- trigonal Sn4TeS7 (space group P3m1, trigonal), (0001) biaxial strain, ε = +3%: rVV10 calculated min. direct gap 0.297 eV
- trigonal RhC6N6H3 (space group P-31m, trigonal), +2.4% (0001) biaxial strain, out-of-plane dimension fixed: hybrid DFT (HSE06) calculated band gap Eg 6.82 eV
- rhombohedral SnPbSTe (space group R3m, rhombohedral): DFT (r2SCAN) directionally averaged hole effective mass (harmonic mean) 0.087 m_e
- TaMo4S6Se4 (space group P3m1): r2SCAN+rVV10 atomic volume 19.2 Å3/atom